Computed values

hybrid DFT (HSE06) gives Sb4Se3Te2S (space group Pm, #6) (remark: doubtful: it includes the strain energy of another functional's geometry) an energy of mixing from Sb4Se3Te3 and Sb4Se3S3 in the P2/m structure of 12.43 meV/atom.